DFT results

- Sc2CS (No. 166): r2SCAN magnetic moment per atom 0.00 μ_B/atom